DFT results

r2SCAN gives LaNi (space group Cmcm, no. 63) (+2% biaxial strain in the (001) plane, other dimensions held) a mean NN distance of 2.816 angstrom, a shortest center-to-vertex distance in the La coordination polyhedron of 2.976 angstrom and a d$_{max}$ from La to its first coordination shell of 3.364 angstrom.
HSE06 gives Mg7S5Se2 (space group R-3m) (-2.4% biaxial strain in the (0001) plane, other dimensions held) a mean NN distance of 2.580 angstrom, a shortest center-to-vertex distance in the Se coordination polyhedron of 2.643 angstrom and a d$_{max}$ from Se to its first coordination shell of 2.643 angstrom.